Calculated properties

- TiRuP [P-62m], (11-21) surface, ending in RuP over Ti and, on the other side, ending in 2 P over 2 Ti: r2SCAN surface energy averaged over both terminations 1.74 J m-2, mean tensile surface stress τ (in-plane average) 1.9 N/m
- V2W2Mo3 (001) surface [C2/m, no. 12], Mo-terminated, with V beneath and, on the other side, V-terminated, with W beneath: r2SCAN surface energy averaged over both terminations 3.55 J m-2, mean tensile surface stress τ (in-plane average) 2.5 N/m
- TbZn3 (100) surface [Pnma, no. 62], terminated by a half layer of Zn, with Zn and Zn beneath and, on the other side, terminated by a half layer of Zn, with TbZn beneath: r2SCAN surface energy averaged over both terminations 1.35 J m-2, mean tensile surface stress τ (in-plane average) 0.6 N/m
- GeTe2 (001) surface [I-42d, no. 122], terminated by a half layer of Ge, with 2 Te beneath: r2SCAN+rVV10 surface energy averaged over both terminations 0.37 J m-2, mean tensile surface stress τ (in-plane average) 0.5 N/m
- Mg2ZnAs2 [P3m1], (10-10) surface, ending in half a plane of Mg over ZnAs and, on the other side, ending in half a plane of Mg over MgAs: r2SCAN surface energy averaged over both terminations 0.78 J m-2, mean tensile surface stress τ (in-plane average) -0.9 N/m
- PrRe4Si2 (010) surface [Cmmm, no. 65], Pr-terminated, with Si beneath and, on the other side, Si-terminated, with 2 Re beneath: r2SCAN surface energy averaged over both terminations 1.57 J m-2, mean tensile surface stress τ (in-plane average) -0.1 N/m
- TiWCu [P4/nmm], (001) surface, ending in Cu over Cu and, on the other side, ending in Ti over W: r2SCAN surface energy averaged over both terminations 2.14 J m-2, mean tensile surface stress τ (in-plane average) 1.7 N/m
- SrPtIn6 (100) surface [P4/mmm, no. 123], terminated by Sr (out of SrPtIn2), with 4 In beneath and, on the other side, terminated by PtIn2 (out of SrPtIn2), with 4 In beneath: r2SCAN surface energy averaged over both terminations 0.82 J m-2, mean tensile surface stress τ (in-plane average) 0.4 N/m